Computed values

With r²SCAN, we obtain for monoclinic Sn3InCa3 (C2/m) an electron occupation of the 5p subshell per tin atom of 3.4 and an occupied Sn 5p band center relative to the Fermi level of -2.34 eV.
With r²SCAN+U, we obtain for rhombohedral In2CeTlI6 (R3) a Ce atomic magnetic moment μ(Ce) of 1.03 μB.